Simulation summary

ωB97X-D3(BJ) predicts that the TS of the protolysis SiHI2CH3(g) + HI(g) → SiHI3(g) + CH4(g) (singlet PES) has a distance between the Si and C atoms of the bond being broken of 2.13 Å, a Mayer bond index of the breaking Si···C bond of 0.61, a distance between the H and I atoms of the bond being broken of 2.14 Å, a Mayer bond index of the breaking H···I bond of 0.32, a bond-forming Si···I distance of 2.93 Å and a Mayer bond index for the forming Si-I bond of 0.54. B3LYP-D4/C-PCM predicts that the second transition state in the aqueous cleavage of the Si-C bond of Si(OH)3-C6H5 (a cluster model of a low-k film, as made or after a plasma) by acid hydrolysis with H3O⁺ (3 further explicit waters, etchant at 1 mol/L, direct path with no adduct; at this point: Si-O forms and Si-C breaks) has a Si-C bond distance (bond to the leaving group) of 2.201 Å, a magnitude of the imaginary vibrational frequency of 124 1/cm, a d(Si–O) of the forming bond of 2.610 Å and an entering group–reaction centre–leaving group angle of 174 degrees.